| formula | system | theory | remark | Bader charge of the O atom [e] |
|---|---|---|---|---|
| O interstitial in a stack of monoclinic HfO2(010) between two TiN(001) electrodes with 7.5 more O per nm² | interface 2, outermost electrode plane, sheet density 9.4×10¹³ cm⁻² | DFT (PBEsol) | one site in one model; the defect moves or rebonds away from this site | -1.23 |